Calculated properties

compound; space group; case; functional; remark; surface energy per unit area [J m⁻²]
MnCu2; Cmme; (001) surface; r2SCAN; -; 1.73
tetragonal Mn2B; I4/mcm; (211) surface; r2SCAN; -; 2.56
CaMgMnN2; P3m1; (0001) surface; r2SCAN; may be polar; 0.92
HfTaCo2; Fm-3m; (331) surface; r2SCAN; -; 2.61